Within GGA-PBEsol, Bi substituting for Ti in ZrTiO4 (I-4m2) (1 in 5) is found to have a cell spin magnetic moment of 1 Bohr magnetons and a largest on-site spin moment of 0.180 Bohr magnetons.